Simulation summary

At the hybrid DFT (HSE06) level, W₂TaTi in Imm2 shows an average DOS within approximately ±0.2 eV of the Fermi level of 0.669 states/eV per atom and an average Fermi velocity of 5.269 10⁵ m/s.
According to optB88-vdW, MoZrN in P4/nmm has an average DOS within approximately ±0.2 eV of the Fermi level of 0.434 states/eV per atom.
At the DFT-PBEsol level, the (10-10) surface of Co₃VZr₂ in P6₃/mmc (8.7 Å thin film) shows an average DOS within approximately ±0.2 eV of the Fermi level of 1.343 states/eV per atom.
According to hybrid DFT (HSE06), the (10-11) surface of W₅Nb₂ in R-3m (7.6 Å thin film) has an average DOS within approximately ±0.2 eV of the Fermi level of 0.595 states/eV per atom.
At the DFT-PBEsol level, the (110) surface of Zr2NbAg in P4/mmm (9.6 Å film) (remark: doubtful) shows an average DOS within approximately ±0.2 eV of the Fermi level of 1.234 states/eV per atom.
According to DFT (r2SCAN), the (0 1 0) surface of Nb₂ZrC₃ in Immm (9.0 Å thin film) has an average DOS within approximately ±0.2 eV of the Fermi level of 0.229 states/eV per atom.
At the hybrid DFT (HSE06) level, the (1 0 0) surface of MoTa₃ in I4/mmm (6.9 Å thin film) (remark: doubtful) shows an average DOS within approximately ±0.2 eV of the Fermi level of 0.958 states/eV per atom.
According to r2SCAN+SOC, the (0001) surface of WMoRu6 in P-3m1 (8.6 Å film) has an average DOS within approximately ±0.2 eV of the Fermi level of 0.966 states/eV per atom.
At the DFT (r2SCAN) level, the (11-20) surface of YBa₂S₃ in P-3m1 (12.5 Å thin film) shows an average DOS within approximately ±0.2 eV of the Fermi level of 0.421 states/eV per atom.
At the hybrid DFT (HSE06) level, the (100) surface of YPt3As in I4mm (8.0 Å film) shows an average DOS within approximately ±0.2 eV of the Fermi level of 0.452 states/eV per atom.
According to DFT (LDA), the (1 1 0) surface of WTaN₂ in Cmc2₁ (12.2 Å thin film) has an average DOS within approximately ±0.2 eV of the Fermi level of 0.430 states/eV per atom.
According to BEEF-vdW, the (1 1 0) surface of RuTa₈ in I4/mmm (13.8 Å thin film) has an average DOS within approximately ±0.2 eV of the Fermi level of 1.029 states/eV per atom.